First-principles data

Q: What does HISS give for Na on the Hf site (Na_Hf) in monoclinic HfO2 (net spin moment: 1 μB for charge 0, 0 μB for charge -1, metastable defect configuration for charge 0) (remark: such values missed their lab check)?
A: The vertical emission energy if radiative (electron capture at charge 0) is 3.33 eV and the vertical photoionization energy (electron release from charge -1) is 6.47 eV.